Computed values

revPBE+D3(BJ) predicts that a neutral Si interstitial in Sr2Cu2SiGe (Pmm2) (24-atom cell) has a DOS within ~0.4 eV of E_F of 0.449 states/eV per atom.

GGA-PBE gives the (110) surface of γ-CuBr (F-43m) (6.1 Å film) an E_surf of -0.05 J/m2.